KAu2 (Imma); DFT (PBEsol); Debye temperature from elastic constants: 147.0 K
Hg2TiSe2S2 (Fmm2); HISS; cell volume per atom: 27 Å3/atom
MgScHf (P3m1); PET-MAD-S 1.6 (machine-learned potential); bulk modulus B: 55 GPa
RhCuAl2 (Pmmm), on the lattice of AgCuAl2; r2SCAN meta-GGA; electronic density of states near the Fermi level (within about 0.2 eV): 0.325 states/eV per atom; avg. Fermi velocity vF: 7.940 10⁵ m/s
LaYCu2Al6 (Amm2), on the lattice of LaYCu2In6; MACE-MPA-0 (machine-learned potential); lowest optical phonon frequency at Γ (imaginary shown as negative): 53.02 cm⁻¹
InGa5AlP7 (R3m); DFT (PBEsol) (remark: without LO-TO splitting); top zone-centre optical mode: 457 cm⁻¹
HfRu2Cd (P4/mmm); HSE06 hybrid DFT; calculated VBM–CBM gap: 0.0 eV
BaLaPt4 (F-43m), on the lattice of CaLaPt4; r2SCAN meta-GGA; λep: 0.710; electronic mean free path ℓ at 300 K: 4.570 nm